Task: estimate the DFT (r2SCAN) result for PdS$_{2}$ (space group Pbca).
Answer: density of states within about 0.4 eV of the Fermi level 0.164 states/eV per atom

Q: What does vdW-DF-C09 give for Ti$_{3}$TaAl$_{8}$ (space group Imm2) (+2% biaxial strain in (010), no Poisson relaxation)?
A: The density of states within about 0.4 eV of the Fermi level is 0.490 states/eV per atom.